{"formula": "isolated system of one neutral selenium atom and one neutral lead atom", "case": "lowest electronic state found, classical scattering by the repulsive part of the potential, by centre-of-mass energy", "xc": "scalar-relativistic ωB97M-V", "remark": "not checked against measurements", "momentum-transfer cross section (at 100 eV) [Å²]": 5.15, "momentum-transfer cross section (at 300 eV) [Å²]": 3.35, "momentum-transfer cross section (at 1000 eV) [Å²]": 1.92, "momentum-transfer cross section (at 3000 eV) [Å²]": 1.05}
{"formula": "cleavage of the Zr–O bond by HF in water for the ZrF₃-OZr(OH)₃ cluster model of ZrO₂", "case": "3 further explicit waters, etchant at 1 mol/L, a path on which the metal first binds the new group", "xc": "B3LYP-D4/C-PCM", "remark": "this method missed its lab check; another path, with a much lower barrier, may be taken instead; the metal has fewer neighbors than in many solids, so may react far more easily than its film; the metal may hold too few waters; ωB97M-V's barriers on metals are below measured ones; forms with a further bridge, which can be much lower, were left out", "Gibbs energy rise at 25 °C (between the two points that set ωB97M-V's barrier) [kJ/mol]": 55.3}
{"formula": "C", "sg": "Fd3̄m, cubic", "case": "carbon vacancies, charge +2", "xc": "DFT-HSE06", "remark": "from a small supercell, whose images affect the defect strongly; a lower structure may have been missed; this charge state may not be the stable one", "distance from the vacant site to C (the 4 nearest C) [Å]": 1.69}
{"formula": "initially clean Cu(111) after adsorption of 13.7 O atoms per nm²", "case": "0.66 nm² cell", "xc": "r2SCAN+rVV10", "remark": "a rebuilt layer, which a real surface needn't reach", "number of broken back bonds in the cell": 36}
{"formula": "Si(111), with one H on each top Si atom", "case": "etch step (*Si)SiH2(OH) + H2O(g) → *SiH + SiH2(OH)2(g) (H2O breaking the last Si-Si back bond), 1.15 nm² cell", "xc": "rev-vdW-DF2//r2SCAN+rVV10", "remark": "r2SCAN+rVV10 missed its lab check on barriers", "activation barrier (from the adsorbed state) [eV]": 1.34, "transition-state energy (relative to the separated reactants) [eV]": 0.97, "reverse barrier (from the adsorbed products) [eV]": 1.81}
{"formula": "gas-phase TS connecting the reactants HfCl₄ and cyclo[CH₂SiH₂CH₂SiH₂] with the product Hf(CH₂SiH₂CH₂SiH₂Cl)Cl₃", "case": "singlet path; second reactant: a molecular model of a carbosilane ring of two Si; surface modeled: a low-k organosilicate", "xc": "ωB97X-D3(BJ)", "remark": "another of the model's groups binds in the highest saddle, which may lie too low", "magnitude of the imaginary frequency [cm-1]": 173, "Hf-Si distance (additional bond between the two reactants) [Å]": 2.82, "Hf-Si Mayer bond order (additional bond between the two reactants)": 0.27, "Hf-H distance (additional bond between the two reactants) [Å]": 2.20, "Hf-H Mayer bond order (additional bond between the two reactants)": 0.20, "total Hirshfeld charge on the first reactant's atoms [e]": -0.12}
{"formula": "Pt", "case": "diffusion of the Mg_Pt-V_Pt complex, path: the lowest for long-range travel", "xc": "RPBE", "remark": "a rival form or path lies close; the same calculation in PBEsol missed its lab check", "migration volume (positive if pressure raises the barrier) [Å³]": 3.5, "slope of the migration barrier with tensile biaxial strain in the (111) plane (minimum over orientations) [meV/%]": -67, "slope of the migration barrier with tensile biaxial strain in the (111) plane (maximum over orientations) [meV/%]": -8, "slope of the migration barrier with tensile strain under uniaxial stress along [100] (minimum over orientations) [meV/%]": -89, "slope of the migration barrier with tensile strain under uniaxial stress along [100] (maximum over orientations) [meV/%]": 40}
{"formula": "the Σ33 (554)[1-10] symmetric tilt grain boundary in fcc Al", "xc": "LAK + Landauer transport", "remark": "the same calculation in r2SCAN missed its lab check", "specific resistance [fΩ m²]": 0.306, "mean electron reflection probability [%]": 29.5, "Landauer conductance per area [×10¹⁵ S/m²]": 0.9643}
{"formula": "Au", "sg": "Fm3̄m, cubic", "case": "in shear on (001) along [110], other stresses relaxed", "xc": "DFT-r2SCAN", "remark": "past the first instability in r2SCAN", "volume change (at 10.5% shear strain) [%]": 0.8, "volume change (at 12.2% shear strain) [%]": 1.0, "volume change (at 14% shear strain) [%]": 1.3, "volume change (at 15.8% shear strain) [%]": 1.5, "volume change (at 17.5% shear strain) [%]": 1.8}
{"formula": "alpha-Al2O3", "sg": "R-3c", "case": "Zr on Al's site next to interstitial H, charge 0, atom: Zr with 1 H at 1.73 Å and 6 O at 2.02 to 2.19 Å, part of the defect", "xc": "r2SCAN ΔSCF", "remark": "such values missed their lab check, which had only other elements", "core-level Zr 3d binding-energy shift (relative to Zr on Al's site at charge +1) [eV]": -1.84, "initial-state part of the Zr 3d shift (relative to Zr on Al's site at charge +1) [eV]": -1.66, "final-state (screening) part of the Zr 3d shift (relative to Zr on Al's site at charge +1) [eV]": -0.18}
{"formula": "adsorbate-free Mo(110)", "case": "Al atom (bonded to 2 C and Cl, and to 3 Mo of the surface) of intact adsorbed AlMe2Cl, coverage 0.89 per nm²", "xc": "PBEsol ΔSCF on r2SCAN+rVV10 geometries", "remark": "not checked against measurements; at best metastable, as a reacted form is lower", "core-level Al 2p3/2 binding-energy shift (relative to Al bonded to 2 C and Cl in gaseous AlMe2Cl, after adding the adsorbate-free surface's work function) [eV]": -2.88}
{"formula": "single Pd atom on freestanding pristine monolayer PtS₂ in the 1T phase", "xc": "r2SCAN+rVV10", "remark": "not checked against measurements", "barrier to pass through the sheet from where it lands [eV]": 3.52}
{"formula": "AlMe3 adsorbed on GaN(10-10), with one OH on each top Ga and one H on each top N", "case": "coverage 1.01 per nm², intact", "xc": "r2SCAN+rVV10", "remark": "not checked against measurements; counts from the monomer, though the vapour can be largely dimers", "adsorption energy (negative if bound) [eV]": -1.55}
{"formula": "the gas-phase reaction Hf(CH3O)(MeCp)2(CH3) + B(OH)(OSiH3)2 → Hf(OB(OSiH3)2)(MeCp)2(CH3) + CH3OH", "case": "second reactant: a molecular model of boron's hydroxyl; surface modeled: silica", "xc": "ωB97X-D3(BJ)", "reaction entropy at 298 K and 1 bar [J/(mol K)]": -30.3, "zero-point contribution to the reaction enthalpy [kJ/mol]": -0.3}
{"formula": "polar orthorhombic (Pca21) Hf0.5Zr0.5O2 with Y on 12.5% of the cation sites, Ce on 6.25% of the cation sites and compensating vacancies on 3.12% of the O sites", "case": "stress-free, one quasi-random Hf13Zr13Y4Ce2O62 cell, lowest unconstrained path found for polarization reversal in 32 formula units", "xc": "r2SCAN+rVV10", "remark": "the polar phase is strongly distorted; a more distorted form of the stress-free polar phase is lower", "volume per cation site (at the transition state) [Å³]": 34.42, "calculated band gap (at the transition state) [eV]": 1.81}
{"formula": "dissociation step *cyclo[C(CH₂CH₃)(SiCl₂)CHCHCHCH] → *C5H4Et + *SiCl₂ on RuSi(110) (CsCl prototype, Ru/Si-terminated)", "xc": "optB88-vdW//rev-vdW-DF2", "remark": "the same calculation in rev-vdW-DF2 missed its lab check", "activation barrier from the adsorbed reactant [eV]": 1.03}
{"formula": "amorphous Hf2Si2O5N2", "case": "reaction Hf-O + HF → Hf-F + H-O of one molecule with one Hf-O bond, lowest found in a search over such bonds", "xc": "PBE0-D3(BJ) on r2SCAN+rVV10 geometries", "remark": "the same calculation in r2SCAN+rVV10 missed its lab check on reaction energies; a learned potential made the glass; the search is unsure in glasses with a metal; the attacked bond doesn't fully break", "reaction energy (from the free gas and the empty glass, negative if favourable) [eV]": -2.46}
{"formula": "tetragonal (P42/nmc) Hf0.5Zr0.5O2 with Y on 12.5% of the cation sites and W on 6.25% of the cation sites", "case": "stress-free, one quasi-random Hf13Zr13Y4W2O64 cell", "xc": "DFT-r2SCAN", "remark": "the same calculation in r2SCAN+rVV10 missed its lab check; the tetragonal cell is distorted, and is tetragonal only on average", "mean static permittivity (at fixed strain)": 38.3, "lowest principal static permittivity (at fixed strain)": 21.0, "middle principal static permittivity (at fixed strain)": 37.9, "highest principal static permittivity (at fixed strain)": 56.0}
{"formula": "dissociative attachment process e + Ge(O)H₂ → O + GeH₂⁻ in the gas phase", "xc": "CCSD(T)//ωB97X-D3(BJ)", "remark": "not checked against measurements", "thermochemical threshold energy at 0 K [eV]": 3.57}
{"formula": "gaseous RuOCl", "case": "name: chlorooxoruthenium", "xc": "PBE0-D3(BJ)//ωB97X-D3(BJ)", "remark": "a ground state's spin is unsure", "electronic energy of the doublet relative to the quartet [eV]": 0.13}
{"formula": "the aqueous oxidation of the Ge-Ge bond of GeH(GeH3)(OH)-GeH3 (a cluster model of germanium) by peracetic acid", "case": "3 further explicit waters, etchant at 1 mol/L, multistep oxidation", "xc": "ωB97M-V/C-PCM//B3LYP-D4", "remark": "this method missed its lab check; probably too high, as this functional overestimates saddles with a long O-O bond", "Gibbs energy of the third transition state relative to the separated reactants (Ge-O forms, Ge-Ge breaks and O-O breaks, 25 °C) [kJ/mol]": 115.0}
{"formula": "amorphous InGaZnO4 (cooled at 270 K/ps)", "case": "H atom (of a hydroxyl; nearest O at 0.990 and 1.85 Å; its O has In at 2.18 Å (which has 5 O), In at 2.20 Å (5 O), Zn at 2.45 Å (4 O)) at an O vacancy holding two H (charge +2; as one H on metal and a hydroxyl; the missing O was bonded to 2 In and 2 Ga; nearest metals Ga at 1.8 Å, In at 2.0 Å, Ga at 2.4 Å, In at 2.6 Å and In at 3.7 Å)", "xc": "HSE06 on r2SCAN geometries", "remark": "such values missed their lab check, which had only other elements; a learned potential made the glass", "quadrupole coupling C_Q of ²H [MHz]": 0.223, "field-gradient asymmetry η": 0.02}
{"formula": "Ge–Si oxidation by ClO⁻(aq) in SiGe modeled as the GeH₂(SiH₃)-SiH₃ cluster", "case": "3 further explicit waters, etchant at 1 mol/L, one-step oxidation", "xc": "r2SCAN-D4/SMD//B3LYP-D4", "remark": "this method missed its lab check; the change with temperature is unreliable; ωB97M-V's barriers for Ge and SiGe are far above those from measured etch rates", "log10 of the Eyring rate per bond in s⁻¹ (80 °C, 1 mol/L of etchant)": 6.9}
{"formula": "gas-phase reaction Zn(OEt)2 → Zn(OH)(OEt) + C2H4", "xc": "PBE0-D3(BJ)", "remark": "not checked against measurements", "reaction enthalpy at 298 K [kJ/mol]": 62.8, "reaction entropy at 298 K and 1 bar [J/(mol K)]": 166}